{"compound": "(2×1)-reconstructed Si(001) with all other surface sites left bare", "system": "band of the antisymmetric Si-H stretch of SiH2 bonded to two Si (one mode per cell) at the reacting site before the step SiH2* → Si* + H2(g) (bridging the two atoms of one dimer (Si and Si)), cell covering 2.4 square nanometres", "method": "rev-vdW-DF2", "harmonic wavenumber [cm-1]": 2152}
{"compound": "a 4-atom Nb cluster on Cu(111)", "system": "lowest form found, unreacted with the surface", "method": "PBEsol", "remark": "the same calculation in r2SCAN+rVV10 missed its lab check", "binding energy per atom against isolated adatoms (positive if bound) [eV]": 2.15, "energy to detach one atom as an isolated adatom [eV]": 2.93, "energy per atom relative to the bulk metal [eV]": 1.60, "energy to split into adsorbed clusters of 2 and 2 atoms [eV]": 2.52}
{"compound": "Si dangling bond with two Si and one O back bonds near the Si(001)/HfSiO4 interface", "system": "0.6 Å into the Si from interface 2, the lower (001) face of Si against HfSiO4, total charge 0, reaction: Si• + H2O → Si-OH + H", "method": "r2SCAN+rVV10", "remark": "one path at one site in one model; the bonds that change differ from those named; the released atom ends up bonded, not free; not checked against measurements", "energy of the transition state relative to the neutral dangling bond alone and H2O in the gas [eV]": -0.03}
{"compound": "GaAs", "space_group": "F-43m", "system": "ordered alloy with magnesium at a site fraction x = 1/8 on the gallium sublattice, charge-neutral Ga7MgAs8 cell with F-43m symmetry, under [111] uniaxial tensile stress, remaining stresses zero", "method": "r2SCAN", "transverse strain (perpendicular to the load and to [1-10], at 1% tensile strain) [%]": -0.3, "transverse strain (perpendicular to the load and to [1-10], at 2.5% tensile strain) [%]": -0.6, "transverse strain (perpendicular to the load and to [1-10], at 5% tensile strain) [%]": -1.2, "transverse strain (perpendicular to the load and to [1-10], at 7.5% tensile strain) [%]": -1.6, "transverse strain (perpendicular to the load and to [1-10], at 10% tensile strain) [%]": -1.9, "transverse strain (perpendicular to the load and to [1-10], at 12.5% tensile strain) [%]": -2.1}
{"compound": "isolated slab with 8 metal-atom layers built from bulk ferroelectric Pca21 HfO2 in the (011) orientation", "system": "polar axis: c, cell area: 37 Å², adsorbed H2O: 2 per face, H⁺ moved from positive to negative face: 1", "method": "PBEsol on r2SCAN+rVV10 geometries", "remark": "not checked against measurements; rough, as the bare film leaves this phase", "energy change from the bare film (per cell, taking up H2O, negative if favorable) [eV]": -5.247}
{"compound": "ZnGaInO4", "space_group": "P2/m", "system": "aluminum–nitrogen complex (Al_Ga–N_O), ordered cation distribution, stable (not metastable) configuration for each charge state", "method": "r2SCAN", "remark": "the pair may not be bound; the supercell may bias an open shell's anisotropy; not checked against measurements", "lowest principal value of the elastic dipole (positive if it expands the crystal) (charge 0) [eV]": -2.3, "middle principal value of the elastic dipole (positive if it expands the crystal) (charge 0) [eV]": -1.3, "highest principal value of the elastic dipole (positive if it expands the crystal) (charge 0) [eV]": -1.2}
{"compound": "bare TiN(100)", "system": "benzenethiol adsorbed, 1.16 nm² cell", "method": "r2SCAN+rVV10", "remark": "not checked against measurements", "molecular adsorption energy (negative if bound) [eV]": -1.20}
{"compound": "the gas-phase dissociative ionization e⁻ + W(CO)4(PF3) → W(CO)4⁺ + PF3 + 2 e⁻", "method": "ωB97M-V//ωB97X-D3(BJ)", "remark": "not checked against measurements; far from the other functionals", "thermochemical threshold energy at 0 K [eV]": 9.60}
{"compound": "a-InGaO (In:Ga = 1:5)", "system": "Ga atom (neighbours O at 1.96, 2.02, 2.04, 2.06 and 2.23 Å; H at 1.61 Å; nearest metal Ga at 2.99 Å; 1.61 Å from the defect) at interstitial H (charge -1; as H on metal; nearest metals Ga at 1.6 Å, Ga at 2.6 Å, Ga at 3.1 Å, Ga at 3.2 Å and Ga at 3.3 Å)", "method": "r2SCAN ΔSCF", "remark": "not checked against measurements; a learned potential made the glass; usually not the lowest form at this charge; without the cell's charged background, about 0.2 eV higher per unit of positive charge", "core-level Ga 2p binding-energy shift (relative to its element's mean in the defect-free film) [eV]": -0.48}
{"compound": "MeSH adsorbed on bare Rh(111)", "system": "coverage 1.01 per nm², reacted: split into CH3S (on Rh) and H (on Rh), 1 S-H bond opened", "method": "RPBE", "remark": "the same calculation in r2SCAN+rVV10 missed its lab check; other products may be lower", "reactive adsorption energy from the gas (negative if exothermic) [eV]": -1.68}
{"compound": "non-crystalline SiO2 with 4.1 surface OH groups per square nanometer", "system": "reaction [C4H7O2]* + MoCl5 → Cl* + [C4H7O2]MoCl4 at a full inhibitor layer of butanoic acid (bound by nPrCOOH + OH* → C4H7O2* + H2O; 3.4 per nm²), cell footprint 1.45 nm²", "method": "r2SCAN+rVV10", "remark": "an unconfirmed saddle; one patch of a glass that a learned potential made; the slab has a lower form", "reacting Mo-O distance at the transition state [Å]": 2.35, "reacting Cl-Si distance at the transition state [Å]": 2.35, "reacting Mo-Cl distance at the transition state [Å]": 2.55, "reacting O-Si distance at the transition state [Å]": 1.98}
{"compound": "amorphous In-Ga-Zn oxide (In:Ga:Zn = 4:1:1)", "system": "Ga atom (neighbours O at 1.79, 1.82 and 1.87 Å; nearest metal Zn at 2.74 Å; 1.77 Å from the defect) with the most spin in its sphere at an O vacancy (charge +1; the missing O was bonded to 1 In, 1 Ga and 2 Zn; nearest metals Ga at 1.8 Å, In at 2.3 Å, Zn at 2.3 Å, Zn at 2.5 Å and Zn at 3.4 Å)", "method": "LAK on r2SCAN geometries", "remark": "not checked against measurements; a learned potential made the glass; it may ionize in a larger cell; the isotropic part lacks core polarization; this form is never the stable one in HSE06", "isotropic ⁶⁹Ga hyperfine coupling [MHz]": 1588, "principal ⁶⁹Ga hyperfine value (smallest in size) [MHz]": 1520, "principal ⁶⁹Ga hyperfine value (middle in size) [MHz]": 1522, "principal ⁶⁹Ga hyperfine value (largest in size) [MHz]": 1722}
{"compound": "gas-phase dissociative ionization e⁻ + BH(OMe)2 → B(OMe)2 + H⁺ + 2 e⁻", "method": "PBE0-D3(BJ)//ωB97X-D3(BJ)", "remark": "not checked against measurements", "thermochemical threshold energy at 0 K [eV]": 17.99}
{"compound": "pair of neutral Rb and Au atoms in vacuum", "system": "ΔE = E_pair − ΣE_atom, lowest electronic state identified", "method": "scalar-relativistic MP2", "remark": "not checked against measurements", "interaction energy (1.1 Å apart) [eV]": 155.2, "interaction energy (1.2 Å apart) [eV]": 99.43, "interaction energy (1.3 Å apart) [eV]": 64.30, "interaction energy (1.4 Å apart) [eV]": 41.70, "interaction energy (1.5 Å apart) [eV]": 26.96, "interaction energy (1.6 Å apart) [eV]": 17.26}
{"compound": "missing oxygen atom in amorphous In-Ga-Zn oxide with In, Ga and Zn in the atomic ratio 5:1:3", "system": "number of atoms: 168, sample index: 4, Fermi level: CBM, reference: ½O2", "method": "r2SCAN", "remark": "a learned potential made the glass; not checked against measurements; corrected for the glass's own relaxation", "formation energy at the most stable site (charge +2) [eV]": 1.42}
{"compound": "antiperovskite InNi3N", "system": "r²SCAN geometry", "method": "HSE06", "product ρλ of resistivity and mean free path (constant mean free path) [×10⁻¹⁶ Ω m²]": 20.6}
{"compound": "MoSi2-type CuHf2", "space_group": "I4/mmm", "system": "r²SCAN geometry", "method": "PBEsol", "mean Fermi velocity [×10⁵ m/s]": 4.67}
{"compound": "NHNH* dissociation to NHN* and H* on the Mo/N termination of β-Mo2N(001)", "method": "harmonic transition-state theory on RPBE//rev-vdW-DF2", "log10 of the forward rate constant in s⁻¹ (200 °C)": 3.0, "log10 of the forward rate constant in s⁻¹ (300 °C)": 4.8, "log10 of the forward rate constant in s⁻¹ (400 °C)": 6.1, "log10 of the backward rate constant in s⁻¹ (300 °C, per site at unit coverages)": 2.8, "log10 of the reaction probability per collision from the gas (300 °C)": 0.0}
{"compound": "polar orthorhombic (Pca21) ZrO2 with Al on 6.25% of the cation sites and compensating vacancies on 1.56% of the O sites", "system": "clamped to the polar phase's (001) plane at 0% biaxial strain, in its own lowest orientation, one quasi-random Zr30Al2O63 cell", "method": "PBEsol", "remark": "not checked against measurements", "shortest edge of the pseudocubic cell [Å]": 5.033, "middle edge of the pseudocubic cell [Å]": 5.058, "longest edge of the pseudocubic cell [Å]": 5.241}
{"compound": "gaseous SnMe3(NEt2)⁻", "system": "doublet, anion of: (diethylamido)trimethyltin", "method": "ωB97X-D3(BJ)", "remark": "the ion is at best metastable", "zero-point energy [eV]": 6.626}
{"compound": "Si-doped polar orthorhombic (Pca2_1) ZrO2 with Si on 3.12% of the cation sites and uncompensated vacancies on 3.12% of the O sites", "system": "mechanically free, single Zr31SiO62 SQS, monodomain, long axis as 1, polarization as 3, sign of P taken from the fluorite reference", "method": "PBEsol", "remark": "not checked against measurements", "elastic constant C11 [GPa]": 345, "elastic constant C22 [GPa]": 362, "elastic constant C33 [GPa]": 331, "elastic constant C23 [GPa]": 125, "elastic constant C13 [GPa]": 111, "elastic constant C12 [GPa]": 145}
{"compound": "NiAl", "space_group": "Pm-3m", "system": "Pd migration by the vacancy mechanism, on Al's site, paired with a vacancy of Al", "method": "r2SCAN", "remark": "not checked against measurements; an upper bound; activation energies built on it missed their lab check", "migration barrier (in all three dimensions) [eV]": 2.36, "top of the highest hop in which the guest moves (above the lowest guest-vacancy pair) [eV]": 1.06}
{"compound": "reaction H2* → 2 H* on Si-terminated CoSi2(111) precovered with 16.1 Si per nm²", "system": "1.12 nm² of surface per periodic cell", "method": "harmonic transition-state theory on r2SCAN+rVV10//rev-vdW-DF2", "remark": "the same calculation in rev-vdW-DF2 missed its lab check on clean surfaces' barriers", "log10 of the forward rate constant in s⁻¹ (200 °C)": 3.5, "log10 of the forward rate constant in s⁻¹ (300 °C)": 4.5, "log10 of the forward rate constant in s⁻¹ (400 °C)": 5.1, "log10 of the backward rate constant in s⁻¹ (300 °C, per site at unit coverages)": -0.5, "log10 of the reaction probability per collision from the gas (300 °C)": -6.7}
{"compound": "cubic AlP", "system": "tantalum atom occupying an aluminum lattice site (Ta_Al)", "method": "r2SCAN with HSE06 band edges", "remark": "such peaks were too low in GaN", "emission peak if radiative (hole capture at charge 0) [eV]": 1.21}